hybrid DFT (HSE06) predicts that a Si–vacancy defect pair (Si_Ga–V_O) in IGZO (InGaZnO4) (space group P2/m, No. 10) (cations ordered, energetically most favourable configuration at each charge) (remark: not checked against measurements) has a relaxation volume in charge state +1 with the Fermi level at the valence band maximum of -7.4 Å³, a V_rel (q = +1, EF = CBM) of -3.7 Å³, a dΔE_f/dε for (001) in-plane biaxial strain (positive in tension), q = +1, εF = 0 at the VBM of 247 meV/% and a dE_f/dε (uniaxial stress ∥ [100], tensile ε > 0, q = +1, EF = E_VBM) of 65 meV/%.